DFT results

Compound & Symmetry & System & Functional & Work function [eV] \\
\hline
BaCu$_{2}$Sb$_{2}$ (barium copper antimonide) & No. 129 & (111) surface & r2SCAN & 3.8 \\
ThSi (thorium silicide) & No. 62 & (102) surface & r2SCAN & 3.5 \\
Co$_{2}$VGe (cobalt vanadium germanide) & No. 225 & (110) surface & r2SCAN & 4.5 \\
Zr-Cu-Al compound Zr$_{4}$CuAl & No. 123 & (103) surface & r2SCAN & 4.1 \\
YNiAl5 & P4/mmm & (113) surface, no spin & r2SCAN & 4.0 \\
Y-Pd-Ag compound YPdAg & No. 63 & (001) surface & r2SCAN & 3.8 \\
BaCuSb$_{2}$ (barium copper antimonide) & No. 129 & (101) surface & r2SCAN+rVV10 & 4.3 \\
Mg-Zr-Ga compound MgZrGa$_{2}$ & No. 123 & (311) surface & r2SCAN & 3.6 \\
Mg-In-Ga compound Mg$_{4}$In$_{5}$Ga & No. 2 & (02$\bar{1}$) surface & r2SCAN & 3.8 \\
NiGaSi (nickel gallium silicide) & No. 216 & (110) surface, NM calculation & r2SCAN & 4.8 \\
LaPt$_{4}$B (lanthanum platinum boride) & No. 191 & (10$\bar{1}$2) surface & r2SCAN & 4.3 \\
EuZn$_{2}$Sb$_{2}$ (europium zinc antimonide) & No. 164 & (10$\bar{1}$3) surface & r2SCAN+rVV10 & 4.2 \\